We ran r2SCAN on thermessaite (K₂Al(SO₄)F₃) (temp. 300 K) and found that its phonon frequency below which 50% of the heat is carried for a grain size of 100 nm is 94 1/cm. When V2RuIr [Cmcm] is calculated with r2SCAN with spin–orbit coupling, the MAE per unit volume is 0.14 MJ/m³ and the magnetic anisotropy energy (MAE) is 0.023 meV per magnetic atom. When Ti on Hf's site in Ba2HfTiO6 [P4mm] (in the growth that favours it most) is calculated with r2SCAN with HSE06 band edges, the formation energy in the +1 charge state with the Fermi level at the valence band maximum is -0.38 eV, the formation energy in the 0 charge state with the Fermi level at the valence band maximum is 0.12 eV, the formation energy in the -1 charge state with the Fermi level at the valence band maximum is 3.77 eV and the formation energy in the -2 charge state with the Fermi level at the valence band maximum is 8.17 eV. We ran r2SCAN+rVV10 with HSE06 band edges on MgPd (110) on a Bi₂SiO₅ (110) substrate (remark: this method failed a lab check: a barrier's change between two metals on one substrate) and found that its electron barrier height is 0.09 eV. When Pt6Zn8Ga [R-3] is calculated with r2SCAN, the EFG V_zz (Pt) is -3.40 ×10²¹ V/m² and the quadrupole asymmetry parameter for platinum is 0.99. When a Ho substitutional on Ge in GeS₂ [I4̄2d] is calculated with r2SCAN with HSE06 band edges, the zero-phonon transition energy for electron capture by the q = 0 defect is 2.82 eV, the lattice relaxation energy for electron capture by the 0 charge state is 1.15 eV, the average phonon energy for electron capture in charge state 0 is 21 meV, the classical barrier for nonradiative electron capture in the 0 charge state is 0.61 eV, the emission peak energy for radiative electron capture in charge state 0 is 1.67 eV and the emission linewidth at room temperature for electron capture by the 0 charge state is 0.59 eV. We ran r2SCAN on BaLa2CoS5 [I4/mcm] and found that its calculated energy gap is 1.20 eV. When Mn₃Fe [Immm, No. 71] is calculated with r2SCAN, the universal anisotropic index is 1.4. When BaCu₂SnSeS₃ [P1, No. 1] is calculated with r2SCAN+rVV10, the rms vibrational amplitude of S in the a direction at 298 K is 0.108 angstrom, the rms vibrational amplitude of S in the b direction at 298 K is 0.126 angstrom and the 298 K rms displacement ⟨u_c²⟩^(1/2) of sulfur atoms is 0.105 angstrom. When electrons in Mg2TeS [I-42d] is calculated with HSE06 with spin–orbit coupling, the thermoelectric power (TEP) at room temperature with doping of 1e+18 per cubic centimetre is -298 μV/K, the thermoelectric power (TEP) at room temperature with doping of 1e+19 per cubic centimetre is -125 μV/K and the thermoelectric power (TEP) at room temperature with doping of 1e+20 per cubic centimetre is -73 μV/K. When LaTi₂Ir₂ [I4/mmm, No. 139] is calculated with r2SCAN, the EFG V_zz (Ir) is -25.2 ×10²¹ V/m², the quadrupole asymmetry parameter for iridium is 0.00, the magnitude of C_Q(Ir) is 497 MHz and the position of the highest-frequency peak in the iridium NQR spectrum is 249 MHz. When AcOs₂Si₂ [I4/mmm, No. 139] is calculated with r2SCAN, the EFG V_zz (Os) is 20.4 ×10²¹ V/m², the quadrupole asymmetry parameter for osmium is 0.00, the magnitude of C_Q(Os) is 425 MHz and the position of the highest-frequency peak in the osmium NQR spectrum is 213 MHz.